DFT results

| compound | space group | case | functional | remark | result |
|---|---|---|---|---|---|
| ordered Hf0.5Ti0.5SSe | - | In_Hf in a sheet, 16.7% In doping | PBE | - | out-of-plane distance between the outermost atoms 3.130 Å; average of the 6 shortest interatomic distances from the doping site 2.706 Å; areal strain based on area per atom 0.123 % |
| BiSbSe3 | - | V_Sb^0 in a sheet, periodic cell with 35 atoms | r2SCAN | - | out-of-plane distance between the outermost atoms 7.034 Å; mean radial displacement of the defect's first coordination shell (positive outward) 0.039 Å; maximum host-atom displacement 0.220 Å |
| BiSbTe3 | - | V_Bi^0 in a sheet, periodic cell with 20 atoms | PBE | - | out-of-plane distance between the outermost atoms 7.880 Å; mean radial displacement of the defect's first coordination shell (positive outward) 0.055 Å; maximum host-atom displacement 1.696 Å |
| GST124 | - | Pb_Sb (site 2 of 2) in a sheet, 12.5% Pb doping | r2SCAN | - | out-of-plane distance between the outermost atoms 11.20 Å; average of the 6 shortest interatomic distances from the doping site 3.183 Å; areal strain based on area per atom 0.089 % |
| BiTeI | - | Si substituting for Bi in a sheet, under +0.75% of biaxial strain in its plane, 8.33% Si | PBE | - | out-of-plane distance between the outermost atoms 3.734 Å; average of the 6 shortest interatomic distances from the doping site 2.952 Å; areal strain based on area per atom 0.000 % |
| ordered AlSe0.5S0.5 | - | V_Al^0 (next to 1 Al and 3 S) in a sheet, periodic cell with 36 atoms | PBEsol | - | out-of-plane distance between the outermost atoms 5.028 Å; mean radial displacement of the defect's first coordination shell (positive outward) -0.649 Å; maximum host-atom displacement 1.432 Å |
| vanadium diselenide | - | Nb_V in a sheet, 25% Nb-doped, at an in-plane biaxial strain of +1.5% | PBEsol | not the ground state | out-of-plane distance between the outermost atoms 3.232 Å; average of the 6 shortest interatomic distances from the doping site 2.555 Å; areal strain based on area per atom 0.000 % |
| BiSb3Se6 | - | V_Se^0 (site 1 of 6) in a sheet, periodic cell with 20 atoms | PBEsol | - | out-of-plane distance between the outermost atoms 6.811 Å; mean radial displacement of the defect's first coordination shell (positive outward) -0.060 Å; maximum host-atom displacement 0.146 Å |
| ordered Sb2S1.5Te1.5 | - | S_Sb^0 (next to 2 S and 4 Te) in a sheet, periodic cell with 20 atoms | PBEsol | - | out-of-plane distance between the outermost atoms 7.568 Å; mean radial displacement of the defect's first coordination shell (positive outward) 0.217 Å; maximum host-atom displacement 1.113 Å |
| silicon ditelluride | - | In_Si in a sheet, 8.33% In doping | PBE | - | out-of-plane distance between the outermost atoms 3.400 Å; average of the 6 shortest interatomic distances from the doping site 2.941 Å; areal strain based on area per atom 1.038 % |
| hafnium diselenide | - | V_Se^0 in a sheet, +1% in-plane biaxial strain, 36-atom supercell | PBEsol | - | out-of-plane distance between the outermost atoms 3.337 Å; mean radial displacement of the defect's first coordination shell (positive outward) 0.401 Å; maximum host-atom displacement 0.402 Å |
| BiSbS3 | - | V_Sb^0 in a sheet, periodic cell with 20 atoms | r2SCAN | - | out-of-plane distance between the outermost atoms 6.543 Å; mean radial displacement of the defect's first coordination shell (positive outward) 0.033 Å; maximum host-atom displacement 0.564 Å |
| tungsten ditelluride | - | W_Te^0 in a sheet, periodic cell with 36 atoms | PBE | - | out-of-plane distance between the outermost atoms 3.869 Å; mean radial displacement of the defect's first coordination shell (positive outward) 0.223 Å; maximum host-atom displacement 0.247 Å |
| antimony selenide | - | V_Se^0 (site 2 of 3) in a sheet, periodic cell with 30 atoms | PBE | - | out-of-plane distance between the outermost atoms 5.858 Å; mean radial displacement of the defect's first coordination shell (positive outward) -0.129 Å; maximum host-atom displacement 0.323 Å |
| tungsten sulfoselenide | - | As_Se in a sheet, 14.3% As doping | PBEsol | - | out-of-plane distance between the outermost atoms 3.339 Å; average of the 3 shortest interatomic distances from the doping site 2.555 Å; areal strain based on area per atom 0.236 % |
| SiH | P-3m1 | sheet, 1 layer | r²SCAN+D3(BJ) | - | out-of-plane distance between the outermost atoms 3.706 Å; unit cell dimension a 3.854 Å |